DFT results

| compound | system | method | remark | shortest distance from the molecule's Si to the surface's H [Å] |
|---|---|---|---|---|
| Si0.5Ge0.5(100)-(2×1), with one H on each dimer atom | SiH3Cl adsorbed, 1.22 nm² cell | r2SCAN+rVV10 | one random arrangement of the alloy | 2.77 |